Calculated properties

According to r2SCAN, an O atom (bonded to 4 In; 3.11 Å from the defect) at two interstitial H from a split H2 (charge 0; as one H on metal and a hydroxyl; the metals nearest to either H are In at 1.7 Å, In at 2.7 Å, In at 2.8 Å, In at 2.9 Å and In at 3.2 Å) in In2O3 (amorphous) (remark: such values missed their lab check; a learned potential made the glass; includes a lasting rearrangement of the glass) has a ¹⁷O quadrupole coupling C_Q (eQV_zz/h) of 2.77 MHz and an electric field gradient asymmetry parameter of 0.09. According to r²SCAN with semicore states, an O atom (bonded to 3 In and 1 Ga at 1.98 to 2.50 Å) in amorphous ternary oxide containing indium and gallium in a mole ratio of 1 to 2 (sample 7, generated by quenching, no defect introduced) (remark: such values missed their lab check; a learned potential made the glass) has a ¹⁷O quadrupole coupling C_Q (eQV_zz/h) of 3.97 MHz. At the r2SCAN level, an O atom (bonded to 4 In; 2.77 Å from the defect) at an O vacancy holding one H (charge +1; as H on metal; the missing O was bonded to 3 In and 1 Zn; nearest metals In at 2.1 Å, In at 2.2 Å, In at 2.5 Å, Zn at 2.7 Å and In at 3.6 Å) in amorphous ternary oxide containing indium and zinc in a mole ratio of 2 to 1 (remark: such values missed their lab check; a learned potential made the glass; includes a lasting rearrangement of the glass) shows a ¹⁷O quadrupole coupling C_Q (eQV_zz/h) of 2.20 MHz and an electric field gradient asymmetry parameter of 0.41. At the LAK on r²SCAN geometries level, an O atom (bonded to 1 In, 2 Ga and 1 Zn; 2.86 Å from the defect) at an O vacancy holding two H (charge 0; as two H on metals; the missing O was bonded to 1 In, 1 Ga and 1 Zn; nearest metals Zn at 1.8 Å, Ga at 2.1 Å, In at 2.6 Å, Ga at 3.1 Å and Ga at 3.2 Å) in amorphous In-Ga-Zn oxide (In:Ga:Zn = 1:2:1) (remark: such values missed their lab check; a learned potential made the glass) shows a ¹⁷O quadrupole coupling C_Q (eQV_zz/h) of 2.52 MHz. At the LAK on r²SCAN geometries level, an O atom (bonded to 4 In at 2.07 to 2.34 Å) in amorphous phase of In-Ga-Zn-O with 5:1:3 cation stoichiometry (sample 5, generated by quenching, no defect introduced) (remark: such values missed their lab check; a learned potential made the glass) shows a ¹⁷O quadrupole coupling C_Q (eQV_zz/h) of 3.42 MHz. At the LAK on r²SCAN geometries level, an O atom (bonded to 1 In, 1 Ga and 2 Zn; 3.32 Å from the defect) at an O vacancy holding two H (charge +2; as one H on metal and a hydroxyl; the missing O was bonded to 2 In and 1 Zn; nearest metals In at 1.8 Å, Zn at 2.5 Å, Zn at 2.7 Å, In at 2.8 Å and Zn at 3.2 Å) in amorphous In-Ga-Zn oxide (In:Ga:Zn = 2:1:2) (remark: such values missed their lab check; a learned potential made the glass; the structure isn't a minimum in HSE06; includes a lasting rearrangement of the glass) shows a ¹⁷O quadrupole coupling C_Q (eQV_zz/h) of 1.65 MHz. According to LAK on r²SCAN geometries, an O atom (bonded to 1 In, 1 Ga and 2 Zn; 3.85 Å from the defect) at interstitial H (charge -1; as H on metal; nearest metals Ga at 1.6 Å, Ga at 2.0 Å, Ga at 2.9 Å, In at 3.0 Å and Zn at 3.3 Å) in amorphous phase of In-Ga-Zn-O with 1:3:6 cation stoichiometry (remark: such values missed their lab check; a learned potential made the glass; usually not the lowest form at this charge) has a ¹⁷O quadrupole coupling C_Q (eQV_zz/h) of 2.17 MHz. At the LAK on r²SCAN geometries level, an O atom (bonded to 3 Ga at 1.85 to 1.89 Å) in amorphous phase of In-Ga-Zn-O with 1:3:2 cation stoichiometry (sample 8, generated by quenching, no defect introduced) (remark: such values missed their lab check; a learned potential made the glass) shows a ¹⁷O quadrupole coupling C_Q (eQV_zz/h) of 5.66 MHz. At the HSE06 on r²SCAN geometries level, an O atom (bonded to 2 In and 1 Ga; 3.91 Å from the defect) at an O vacancy (charge 0; the missing O was bonded to 3 In and 1 Ga; nearest metals Ga at 1.6 Å, In at 1.8 Å, In at 2.6 Å, In at 2.7 Å and Ga at 3.2 Å) in amorphous phase of In-Ga-Zn-O with 1:4:1 cation stoichiometry (remark: such values missed their lab check; a learned potential made the glass) shows a ¹⁷O quadrupole coupling C_Q (eQV_zz/h) of 3.88 MHz. At the LAK on r²SCAN geometries level, an O atom (bonded to 1 Ga and 2 Zn; 2.80 Å from the defect) at interstitial H (charge -1; as a hydroxyl; nearest metals Zn at 2.6 Å, In at 2.8 Å, Ga at 2.8 Å, In at 2.8 Å and Zn at 2.9 Å) in amorphous phase of In-Ga-Zn-O with 3:1:2 cation stoichiometry (remark: such values missed their lab check; a learned potential made the glass; it may ionize in a larger cell; metals trap two of the electrons, and in HSE06 such forms are almost never as stable as charge +1) shows a ¹⁷O quadrupole coupling C_Q (eQV_zz/h) of 4.20 MHz. According to LAK on r²SCAN geometries, an O atom (bonded to 2 Ga and 1 Zn; 3.08 Å from the defect) at an O vacancy holding one H (charge +1; as H on metal; the missing O was bonded to 2 Ga and 1 Zn; nearest metals Ga at 1.9 Å, Zn at 2.0 Å, Ga at 2.5 Å, Ga at 2.5 Å and Zn at 3.5 Å) in amorphous ternary oxide containing gallium and zinc in a mole ratio of 2 to 1 (remark: such values missed their lab check; a learned potential made the glass; includes a lasting rearrangement of the glass) has a ¹⁷O quadrupole coupling C_Q (eQV_zz/h) of 5.24 MHz. According to r2SCAN, an O atom (of a hydroxyl; neighbours Ga at 1.87 Å (which has 5 O), Ga at 2.14 Å (5 O); H at 0.971 Å; 0.97 Å from the defect) at interstitial H (charge -1; as a hydroxyl; nearest metals Ga at 2.3 Å, Ga at 2.8 Å, Ga at 2.8 Å, Ga at 2.8 Å and Ga at 3.2 Å) in amorphous ternary oxide containing indium and gallium in a mole ratio of 1 to 5 (remark: such values missed their lab check; a learned potential made the glass; the structure isn't a minimum in HSE06; metals trap two of the electrons, and in HSE06 such forms are almost never as stable as charge +1; the sign means little, as η is near 1) has a ¹⁷O quadrupole coupling C_Q (eQV_zz/h) of 6.33 MHz and an electric field gradient asymmetry parameter of 0.92. At the r2SCAN level, an O atom (bonded to 2 Ga and 1 Zn; 2.84 Å from the defect) at interstitial H (charge -1; as a hydroxyl; nearest metals Zn at 2.5 Å, Zn at 2.6 Å, Ga at 2.7 Å, Zn at 2.7 Å and Ga at 2.7 Å) in amorphous ternary oxide containing gallium and zinc in a mole ratio of 1 to 2 (remark: such values missed their lab check; a learned potential made the glass; metals trap two of the electrons, and in HSE06 such forms are almost never as stable as charge +1; includes a lasting rearrangement of the glass) shows a ¹⁷O quadrupole coupling C_Q (eQV_zz/h) of 5.66 MHz and an electric field gradient asymmetry parameter of 0.50. According to r2SCAN, an O atom (bonded to 3 Ga; 3.42 Å from the defect) at an O vacancy (charge +2; the missing O was bonded to 1 In and 2 Ga; nearest metals Ga at 2.0 Å, In at 2.1 Å, In at 2.8 Å, Ga at 3.0 Å and Ga at 3.1 Å) in a-InGaZnO4 (cooling rate 270 K/ps) (remark: such values missed their lab check; a learned potential made the glass) has a ¹⁷O quadrupole coupling C_Q (eQV_zz/h) of 6.59 MHz and an electric field gradient asymmetry parameter of 0.30. At the r2SCAN level, an O atom (bonded to 1 In and 3 Zn; 3.72 Å from the defect) at interstitial H (charge +1; as a hydroxyl; nearest metals Zn at 2.4 Å, In at 2.5 Å, Zn at 2.7 Å, In at 2.7 Å and Ga at 3.0 Å) in amorphous In-Ga-Zn oxide (In:Ga:Zn = 2:1:3) (remark: such values missed their lab check; a learned potential made the glass; includes a lasting rearrangement of the glass) shows a ¹⁷O quadrupole coupling C_Q (eQV_zz/h) of 3.21 MHz and an electric field gradient asymmetry parameter of 0.52. According to LAK on r²SCAN geometries, an O atom (bonded to 2 In and 1 Ga; 3.68 Å from the defect) at interstitial H (charge +1; as a hydroxyl; nearest metals In at 2.4 Å, In at 2.4 Å, In at 3.0 Å, Ga at 3.1 Å and Ga at 3.1 Å) in amorphous In-Ga oxide (In:Ga = 2:1) (remark: such values missed their lab check; a learned potential made the glass) has a ¹⁷O quadrupole coupling C_Q (eQV_zz/h) of 3.00 MHz. At the HSE06 on r²SCAN geometries level, an O atom (bonded to 2 In and 2 Zn; 2.73 Å from the defect) at an O vacancy (charge 0; the missing O was bonded to 1 In and 3 Zn; nearest metals Zn at 1.5 Å, Zn at 1.7 Å, Zn at 1.8 Å, In at 2.8 Å and In at 2.9 Å) in amorphous ternary oxide containing indium and zinc in a mole ratio of 1 to 2 (remark: such values missed their lab check; a learned potential made the glass) shows a ¹⁷O quadrupole coupling C_Q (eQV_zz/h) of 2.28 MHz. At the LAK on r²SCAN geometries level, an O atom (bonded to 3 In at 2.05 to 2.09 Å) in amorphous In-Zn oxide (In:Zn = 5:1) (defect-free, quenched sample 4) (remark: such values missed their lab check; a learned potential made the glass) shows a ¹⁷O quadrupole coupling C_Q (eQV_zz/h) of 4.53 MHz. At the r²SCAN with semicore states level, an O atom (bonded to 3 In and 1 Ga at 1.89 to 2.28 Å) in amorphous ternary oxide containing indium and gallium in a mole ratio of 3 to 1 (sample 6, generated by quenching, no defect introduced) (remark: such values missed their lab check; a learned potential made the glass) shows a ¹⁷O quadrupole coupling C_Q (eQV_zz/h) of 1.60 MHz. According to HSE06 on r²SCAN geometries, an O atom (bonded to 1 In and 3 Zn; 2.90 Å from the defect) at an O vacancy (charge +2; the missing O was bonded to 1 In and 3 Zn; nearest metals Zn at 2.1 Å, Zn at 2.1 Å, In at 2.5 Å, Zn at 2.8 Å and In at 3.3 Å) in amorphous ternary oxide containing indium and zinc in a mole ratio of 1 to 3 (remark: such values missed their lab check; a learned potential made the glass) has a ¹⁷O quadrupole coupling C_Q (eQV_zz/h) of -1.99 MHz. At the LAK on r²SCAN geometries level, an O atom (bonded to 3 In and 1 Zn; 2.70 Å from the defect) at an O vacancy holding one H (charge +1; as H on metal; the missing O was bonded to 2 In, 1 Ga and 1 Zn; nearest metals Ga at 1.7 Å, In at 2.2 Å, In at 2.3 Å, Zn at 2.7 Å and Ga at 3.2 Å) in amorphous phase of In-Ga-Zn-O with 3:1:1 cation stoichiometry (remark: such values missed their lab check; a learned potential made the glass; includes a lasting rearrangement of the glass) shows a ¹⁷O quadrupole coupling C_Q (eQV_zz/h) of 2.77 MHz. At the LAK on r²SCAN geometries level, an O atom (bonded to 2 Ga and 1 Zn at 1.87 to 1.96 Å) in amorphous ternary oxide containing gallium and zinc in a mole ratio of 1 to 1 (sample 7, generated by quenching, no defect introduced) (remark: such values missed their lab check; a learned potential made the glass) shows a ¹⁷O quadrupole coupling C_Q (eQV_zz/h) of 6.04 MHz. According to LAK on r²SCAN geometries, an O atom (bonded to 3 In; 3.32 Å from the defect) at an O vacancy with one H 4.3 Å away (charge -1; as H on metal; the missing O was bonded to 1 In and 2 Ga; the metals nearest to the vacant site are Ga at 1.6 Å, Ga at 1.7 Å, In at 1.8 Å, Ga at 2.7 Å and Ga at 4.2 Å) in amorphous In-Ga oxide (In:Ga = 1:1) (remark: such values missed their lab check; a learned potential made the glass; metals trap two of the electrons, and in HSE06 such forms are almost never as stable as charge +1) has a ¹⁷O quadrupole coupling C_Q (eQV_zz/h) of 4.27 MHz. According to LAK on r²SCAN geometries, an O atom (bonded to 2 In, 1 Ga and 1 Zn; 3.77 Å from the defect) at an O vacancy with one H 2.9 Å away (charge -1; as H on metal; the missing O was bonded to 1 In, 1 Ga and 2 Zn; the metals nearest to the vacant site are Ga at 1.7 Å, In at 1.9 Å, Zn at 2.2 Å, Zn at 2.3 Å and In at 3.6 Å) in amorphous In-Ga-Zn oxide (In:Ga:Zn = 3:2:1) (remark: such values missed their lab check; a learned potential made the glass; it may ionize in a larger cell; metals trap two of the electrons, and in HSE06 such forms are almost never as stable as charge +1) has a ¹⁷O quadrupole coupling C_Q (eQV_zz/h) of -2.75 MHz. At the LAK on r²SCAN geometries level, an O atom (bonded to 3 Ga at 1.89 to 1.95 Å) in Ga2O3 (amorphous) (sample 8, generated by quenching, no defect introduced) (remark: such values missed their lab check; a learned potential made the glass) shows a ¹⁷O quadrupole coupling C_Q (eQV_zz/h) of 5.53 MHz. According to r2SCAN, an O atom (neighbours Zn at 1.96 Å (which has 5 O), Zn at 1.99 Å (3 O), Zn at 2.00 Å (3 O), Zn at 2.00 Å (4 O); 2.54 Å from the defect) at an O vacancy holding one H (charge -1; as H on metal; the missing O was bonded to 2 Ga and 1 Zn; nearest metals Ga at 1.5 Å, Ga at 1.7 Å, Zn at 2.1 Å, Zn at 3.2 Å and Zn at 3.4 Å) in amorphous phase of In-Ga-Zn-O with 1:1:2 cation stoichiometry (remark: such values missed their lab check; a learned potential made the glass; metals trap two of the electrons, and in HSE06 such forms are almost never as stable as charge +1) has a ¹⁷O quadrupole coupling C_Q (eQV_zz/h) of -1.13 MHz and an electric field gradient asymmetry parameter of 0.46. According to LAK on r²SCAN geometries, an O atom (bonded to 2 Ga and 1 Zn at 1.83 to 2.05 Å) in amorphous phase of In-Ga-Zn-O with 2:3:1 cation stoichiometry (sample 8, generated by quenching, no defect introduced) (remark: such values missed their lab check; a learned potential made the glass) has a ¹⁷O quadrupole coupling C_Q (eQV_zz/h) of 4.01 MHz. According to LAK on r²SCAN geometries, an O atom (bonded to 1 Ga and 3 Zn at 1.90 to 2.03 Å) in amorphous ternary oxide containing gallium and zinc in a mole ratio of 1 to 5 (sample 6, generated by quenching, no defect introduced) (remark: such values missed their lab check; a learned potential made the glass) has a ¹⁷O quadrupole coupling C_Q (eQV_zz/h) of 1.85 MHz. According to HSE06 on r²SCAN geometries, an O atom (bonded to 1 In, 1 Ga and 2 Zn; 2.68 Å from the defect) at an O vacancy holding one H (charge -1; as H on metal; the missing O was bonded to 2 In and 2 Zn; nearest metals Zn at 1.8 Å, In at 1.9 Å, In at 1.9 Å, Zn at 2.5 Å and Zn at 3.1 Å) in amorphous phase of In-Ga-Zn-O with 5:1:6 cation stoichiometry (remark: such values missed their lab check; a learned potential made the glass; the structure isn't a minimum in HSE06; metals trap two of the electrons, and in HSE06 such forms are almost never as stable as charge +1) has a ¹⁷O quadrupole coupling C_Q (eQV_zz/h) of 2.31 MHz. At the r²SCAN with semicore states level, an O atom (bonded to 1 Ga and 2 Zn at 1.78 to 1.97 Å) in amorphous ternary oxide containing gallium and zinc in a mole ratio of 5 to 1 (sample 6, generated by quenching, no defect introduced) (remark: such values missed their lab check; a learned potential made the glass) shows a ¹⁷O quadrupole coupling C_Q (eQV_zz/h) of 5.02 MHz. According to LAK on r²SCAN geometries, an O atom (bonded to 3 In at 2.05 to 2.22 Å) in amorphous phase of In-Ga-Zn-O with 4:1:1 cation stoichiometry (sample 7, generated by quenching, no defect introduced) (remark: such values missed their lab check; a learned potential made the glass) has a ¹⁷O quadrupole coupling C_Q (eQV_zz/h) of 5.30 MHz.